When MoSi2-type Au₂Al is calculated with HSE06 hybrid DFT (remark: without LO-TO splitting), the highest Γ-point phonon frequency is 198 cm^-1.

We ran r2SCAN meta-GGA on YPt₃P (#99) (-1% biaxial strain in the (001) plane) and found that its ε⊥ (normal to the (001) plane) is 0.817 %.

When Os2N (P63/mmc) is calculated with r2SCAN meta-GGA, the N(E) within ~0.2 eV of EF is 0.643 states/eV per atom.

When Ag₂O₃ (disilver trioxide) (#43) is calculated with vdW-DF2, the computed minimum direct energy gap is 0.249 eV.

When Pd₈Al (#139) is calculated with DFT (PBEsol) (remark: without LO-TO splitting), the highest Γ-point phonon frequency is 236 cm^-1.

When Al₄NPAs₂ (#115) is calculated with DFT (PBEsol), the V/N is 18 Å³/atom.

When LiInO₂ (lithium indium oxide) (#166) is calculated with MACE-MPA-0 (machine-learned potential) (remark: without LO-TO splitting), the highest Γ-point phonon frequency is 474 cm^-1.

We ran r2SCAN meta-GGA on Ti₃WPd₂ (#65) and found that its V/N is 16 Å³/atom.

When Zr₃Sb (#221) (on the lattice of Ti3Sb) is calculated with rev-vdW-DF2, the N(E) within ~0.2 eV of EF is 1.249 states/eV per atom and the mean carrier speed at the Fermi energy is 3.785 10⁵ m/s.

We ran HISS on Mo2P3 (P-6m2) (+0.75% biaxial strain in the (0001) plane) and found that its computed E_gap is 0.0 eV.

When SiP (silicon phosphide) (#160) is calculated with r2SCAN+D3(BJ), the D_calc is 2.421 g/cm^3, the average nearest-neighbor distance is 2.254 Å, the a is 3.504 Å, the unit-cell parameter c is 22.86 Å and the shortest interatomic distance involving Si is 2.254 Å. In the lab, SiP (Cmc21) shows a density of 2.4 g/cm³ (powder).

When Mg₂CdO₃ (#164) (at 6 GPa) is calculated with DFT (PBEsol), the V/N is 10 Å³/atom.